First-principles data

Task: estimate the r²SCAN result for a nearest-neighbor F_{i}–F_{C} pair in 4H-SiC (4H polytype, charge +2, on the C site with 4 Si at 1.89 Å, atom: F with 2 Si at 1.76 to 1.80 Å and 1 F at 2.03 Å, part of the defect).
Answer: ground-state Bader charge of F -0.94 e

Task: estimate the r²SCAN on r²SCAN+rVV10 geometries result for an F atom (bonded to 3 Ru of the surface; one of 2 alike) of reacted NF3 (split into N (on Ru) and 3 × F (on Ru)) on pristine ruthenium (0001) substrate (surface concentration Γ = 0.99 nm⁻²) (remark: other products may be lower).
Answer: ground-state Bader charge of F -0.64 e, QTAIM charge of F in the presence of the core hole, including the hole's charge -0.04 e, adsorbate Bader electron gain in the core-hole state (overstates charge transfer) 0.47 and range of initial-state F 1s core-level shifts among like atoms (max − min) 0.08 eV

Task: estimate the r²SCAN result for F trapped at a vacancy of Ni in Ni2Si in Pnma (the lowest of the inequivalent Ni sites, F next to 1 Si).
Answer: partial charge on fluorine from Bader analysis -0.92 e and QTAIM atomic basin volume of F 9.1 Å^3

Task: estimate the r²SCAN on r²SCAN+rVV10 geometries result for an F atom (bonded to Hf) of intact adsorbed HfF4 on O/TiN(111) (1 ML in bulk-continuation N sites, 1/3 of the O present as OH) (surface concentration Γ = 1.08 nm⁻²) (remark: an idealized termination).
Answer: ground-state Bader charge of F -0.68 e